Cu_Sc at the CSL interface between Al3Sc(111) and 3C-SiC(111) with Si termination of the 3C-SiC, A = 1.16 nm² per solute, coincidence lattice of 4:13 surface meshes, azimuthal rotation 13.9°, SiC strained by 4.1% and 4.1%
functional: DFT-PBEsol
remark: the same calculation in r2SCAN missed its lab check; an idealized interface, with no sites tried inside the SiC; the conductor would break within itself first; includes a transfer of charge that parted faces wouldn't have
Rice-Wang change in work of separation per solute atom, solute on the SiC fracture surface (negative if embrittling): 1.66 eV

interstitial O in the Σ5 (310)[001] symmetric tilt GB of CaF2-structured CoSi2, area per solute atom of 0.89 nm²
functional: DFT-PBEsol
remark: not checked against measurements; on the faces it's nearly two separate defects; the fracture surfaces are metastable
change in ideal work of separation per segregant atom, Rice-Wang thermodynamic model, segregant at its most favourable site on either fracture surface (negative if embrittling): -2.00 eV

Ta substituting for Ru at the Σ3 (111)[1-10] symmetric tilt grain boundary in RuAl with the CsCl structure, area per solute atom of 0.62 nm²
functional: DFT (r2SCAN)
remark: not checked against measurements; the fracture surfaces are metastable
change in ideal work of separation per segregant atom, Rice-Wang thermodynamic model, segregant at its most favourable site on either fracture surface (negative if embrittling): -0.75 eV
Δ(2γ_int), solute at its most stable site on either fracture surface: -0.19 J m-2
E_seg^FS (substitutional in bulk RuAl → lowest-energy site on either fracture surface, negative = bound): -1.20 eV

interfacial Hf in the Cu(111)/Ti-TiN(111) coincidence interface (Ti-terminated TiN), A = 0.66 nm² per solute, coincidence lattice of 4:3 surface meshes, azimuthal rotation 30°, TiN strained by -2.4% and -2.4%
functional: RPBE
remark: the same calculation in r2SCAN missed its lab check; an idealized interface, with no sites tried inside the TiN; the conductor would break within itself first
Rice-Wang change in work of separation per solute atom, solute on the TiN fracture surface (negative if embrittling): 1.21 eV

Ca at the Σ5 (001) twist grain boundary in bcc Mo, one solute atom per 0.99 nm²
functional: DFT (r2SCAN)
remark: only its sign was checked against measurements
change in ideal work of separation per segregant atom, Rice-Wang thermodynamic model, segregant at its most favourable site on either fracture surface (negative if embrittling): -3.48 eV
Δ(2γ_int), solute at its most stable site on either fracture surface: -0.56 J m-2

solute Ta atom at the [001] symmetric tilt CSL boundary Σ17(410) in fcc Cu, area per solute atom of 0.79 nm²
functional: DFT-PBEsol
remark: only its sign in r2SCAN was checked against measurements
change in Griffith work of interfacial separation per solute atom (Rice-Wang, negative if embrittling), solute kept at the site where cleavage finds it: 1.65 eV

C54 TiSi2(001)/bilayer-graphene coincidence interface with W at a substitutional Si site, one solute atom per 0.59 nm² of interface, 1:4 surface-cell coincidence, in-plane rotation of 0.1°, in-plane strains of -2.8% and -3.4% in the graphene, a the shortest and c the longest lattice vector
functional: r2SCAN+rVV10
remark: the same calculation in r2SCAN missed its lab check; an idealized interface, with no sites tried inside the graphene; may depend strongly on the coverage; the fracture surfaces are metastable
Rice-Wang change in work of separation per solute atom, solute on the TiSi2 fracture surface (negative if embrittling): -0.23 eV
change in ideal work of separation per unit area on solute segregation, solute remaining on the TiSi2 surface: -0.06 J m-2

In at the Mo/β-Si3N4 coincidence phase boundary, (110) plane of Mo against (0001) plane of β-Si3N4, A = 1.05 nm² per solute, coincidence lattice of 15:2 surface meshes, azimuthal rotation 19.5°, Si3N4 strained by 3.6% and 1.5%
functional: DFT (r2SCAN)
remark: this method missed its lab check; an idealized interface, with no sites tried inside the Si3N4; the fracture surfaces are metastable; the parted face has a broken bond, near which the guest sits; includes a transfer of charge that parted faces wouldn't have
Rice-Wang change in work of separation per solute atom, solute on the Si3N4 fracture surface (negative if embrittling): -1.40 eV
change in ideal work of separation per unit area on solute segregation, solute remaining on the Si3N4 surface: -0.21 J m-2

W (bcc) sigma-5 (210)[001] symmetric tilt boundary containing S, area per solute atom of 0.90 nm²
functional: DFT-PBEsol
remark: only its sign in r2SCAN was checked against measurements
change in Griffith work of interfacial separation per solute atom (Rice-Wang, negative if embrittling), solute kept at the site where cleavage finds it: -2.24 eV

Co substituting for Cu at the coincidence interface of Al-terminated θ-CuAl2(001) with Ti(0001), one solute atom per 1.08 nm², matched at 3:15 surface cells, rotated by 15°, Ti strained by 0.1% and -3.6%
functional: RPBE
remark: the same calculation in r2SCAN missed its lab check; an idealized interface, with no sites tried inside the Ti; the partner has distorted; the interface was relaxed in a higher electronic state; its electronic state is unsure; the conductor would break within itself first; the fracture surfaces are metastable
solute-induced change in the work of separation per solute atom in the Rice-Wang model, solute on the Ti side after fracture (negative = embrittling): 1.67 eV

Al on the Si site at the tetragonal WSi2(110)/Si-terminated 3C-SiC(111) coincidence interface, A = 0.71 nm² per solute, coincidence lattice of 4:9 surface meshes, azimuthal rotation 0.2°, SiC strained by -1.7% and -2.5%
functional: DFT (r2SCAN)
remark: this method missed its lab check; an idealized interface, with no sites tried inside the SiC
Rice-Wang change in work of separation per solute atom, solute on the WSi2 fracture surface (negative if embrittling): -0.21 eV
change in ideal work of separation per unit area on solute segregation, solute remaining on the WSi2 surface: -0.05 J m-2

Ta at the Ir/β-Si3N4 coincidence phase boundary, (111) plane of Ir against (0001) plane of β-Si3N4, A = 1.60 nm² per solute, coincidence lattice of 25:3 surface meshes, azimuthal rotation 30°, Si3N4 strained by 3.2% and 3.2%
functional: DFT (r2SCAN)
remark: this method missed its lab check; an idealized interface, with no sites tried inside the Si3N4; the fracture surfaces are metastable
solute-induced change in the work of separation per solute atom in the Rice-Wang model, solute on the Ir side after fracture (negative = embrittling): 0.44 eV
work of separation with solute minus that without, per area (solute on the Ir side of the fracture): 0.04 J m-2

Mg at the coincidence interface of Mo(110) with Si-terminated 3C-SiC(111), one solute atom per 0.84 nm², matched at 6:5 surface cells, rotated by 19.5°, SiC strained by 2.3% and 0.2%
functional: DFT-PBEsol
remark: the same calculation in r2SCAN missed its lab check; an idealized interface, with no sites tried inside the SiC
solute-induced change in the work of separation per solute atom in the Rice-Wang model, solute on the Mo side after fracture (negative = embrittling): -1.05 eV

B substituting for Si at the coincidence interface of tetragonal MoSi2(110) with bcc Ta(110), one solute atom per 1.06 nm², matched at 3:7 surface cells, rotated by 24.7°, Ta strained by 1.4% and -3.1%
functional: DFT-PBEsol
remark: the same calculation in r2SCAN missed its lab check; an idealized interface, with no sites tried inside the Ta; the conductor would break within itself first
solute-induced change in the work of separation per solute atom in the Rice-Wang model, solute on the Ta side after fracture (negative = embrittling): -0.17 eV

W substituting for Al at the RuAl(110)/Si-terminated 3C-SiC(111) coincidence interface, A = 1.64 nm² per solute, coincidence lattice of 13:20 surface meshes, azimuthal rotation 16.1°, SiC strained by 0.8% and -1.3%
functional: DFT-PBEsol
remark: the same calculation in r2SCAN missed its lab check; an idealized interface, with no sites tried inside the SiC
Rice-Wang change in work of separation per solute atom, solute on the RuAl fracture surface (negative if embrittling): -0.19 eV

interstitial H at the metastable form of the coincidence interface of Si-terminated NiSi2(111) with O-terminated α-quartz SiO2(0001), A = 0.88 nm² per solute, coincidence lattice of 7:4 surface meshes, azimuthal rotation 19.1°, SiO2 strained by 2.4% and 2.4%
functional: DFT (r2SCAN)
remark: this method missed its lab check; an idealized interface, with no sites tried inside the SiO2; the partner has distorted; the clean interface may be only metastable; may depend strongly on the coverage; the conductor would break within itself first; the fracture surfaces are metastable; the bare oxygen-rich face may have a lower form
Rice-Wang change in work of separation per solute atom, solute on the NiSi2 fracture surface (negative if embrittling): -0.39 eV
change in ideal work of separation per unit area on solute segregation, solute remaining on the NiSi2 surface: -0.07 J m-2